Calculated properties

* hexagonal AgIn (P-6m2), -2% uniaxial strain along [11-20]: LDA density of states within about 0.2 eV of the Fermi level 0.267 states/eV per atom, mean Fermi velocity 11.76 10⁵ m/s, energy relative to the unstrained cell 0.770 meV/atom, uniaxial stress, positive in tension -0.108 GPa